Calculations on NaRh₂H₇ (space group No. 139) with r2SCAN yield a theoretical density of 4.57 g/cc, a signed distance to the hull of all other phases (positive above) of 131 meV/atom, a cohesive energy of 2.88 eV/atom and a total DOS at the Fermi energy of 0.03 per eV per atom. Calculations on NaAgFe2Se4 (space group I-4) with r2SCAN+rVV10 yield a theoretical density of 4.70 g/cc, a signed distance to the hull of all other phases (positive above) of 27 meV/atom and a cohesive energy of 3.62 eV/atom. Calculations on LiBaVS₄ (space group No. 125) with PBE yield a theoretical density of 2.77 g/cc and a cohesive energy of 4.37 eV/atom. With r2SCAN, we obtain for monoclinic praseodymium orthoniobate a theoretical density of 6.01 g/cc and a signed distance to the hull of all other phases (positive above) of -98 meV/atom. With PBE, we obtain for MgAgGe (space group F-43m) (no spin) a theoretical density of 5.47 g/cc, a cohesive energy of 2.65 eV/atom and a total DOS at the Fermi energy of 0.37 per eV per atom. Calculations on LuZrNi₂H₆ (space group No. 38) with r2SCAN yield a theoretical density of 7.89 g/cc, a signed distance to the hull of all other phases (positive above) of 6 meV/atom, a cohesive energy of 3.85 eV/atom and a total DOS at the Fermi energy of 0.31 per eV per atom. Calculations on KCuSe (space group No. 194) with r2SCAN yield a theoretical density of 4.18 g/cc, a signed distance to the hull of all other phases (positive above) of 13 meV/atom and a cohesive energy of 3.23 eV/atom. When Cs2TiF6 (P-3m1) is measured, the density is 4.1 g/cm³. Calculations on cesium hexafluorotitanate(IV) (space group No. 164) with PBE yield a theoretical density of 3.95 g/cc, a signed distance to the hull of all other phases (positive above) of -75 meV/atom and a cohesive energy of 4.80 eV/atom. Calculations on RbYCo₂O₅ (space group No. 123) with r2SCAN+U+rVV10 yield a theoretical density of 5.57 g/cc. Calculations on MgTa₃O₅ (space group No. 2) with r2SCAN yield a theoretical density of 10.01 g/cc, a signed distance to the hull of all other phases (positive above) of 50 meV/atom and a cohesive energy of 7.01 eV/atom. When Ag2CO3 (monoclinic, P21/m) is measured, the density is 6.077 g/cm³ (293 K). Calculations on disilver carbonate (space group No. 15) with PBE+D3 yield a theoretical density of 5.84 g/cc. With r2SCAN+rVV10, we obtain for La₆OsI₁₀ (space group No. 2) a theoretical density of 5.36 g/cc and a cohesive energy of 4.37 eV/atom. Calculations on Os₂MnAl (space group No. 225) with r2SCAN yield a theoretical density of 14.48 g/cc, a cohesive energy of 6.09 eV/atom and a total DOS at the Fermi energy of 0.361 per eV per atom. With r2SCAN+rVV10, we obtain for LiHoS₂ (space group No. 166) a theoretical density of 4.94 g/cc and a signed distance to the hull of all other phases (positive above) of -63 meV/atom. Calculations on Sm₃ReC (space group No. 47) with r2SCAN yield a theoretical density of 8.62 g/cc and a total DOS at the Fermi energy of 0.63 per eV per atom. With r2SCAN, we obtain for Nb₃F₁₄ (space group No. 12) a theoretical density of 3.82 g/cc, a signed distance to the hull of all other phases (positive above) of 1 meV/atom and a cohesive energy of 5.17 eV/atom.